First-principles data

cubic diamond (C) was studied in HSE06, where its calculated direct gap Eg,dir equals 6.977 eV. As measured, it has a smallest direct gap of 7.3 eV (diamond, 298 K).
Within PBE, Pd3Ni5Si8 (Pm, monoclinic) is found to have a distance from silicon to the closest atom in its first coordination shell of 2.276 Å and a longest Si bond length in the first coordination shell of 2.709 Å.
Within PBEsol, PbSn4Se5 (I4/mmm) (+1.6% biaxial strain in the (001) plane, other dimensions held) is found to have a nearest-neighbor distance averaged over all atoms of 2.970 Å, a distance from tin to the closest atom in its first coordination shell of 2.949 Å and a longest Sn bond length in the first coordination shell of 3.036 Å.
Eu2MgMoO6 (Fm-3m, cubic) was studied in PBE+U, where its a-axis lattice constant equals 7.967 Å.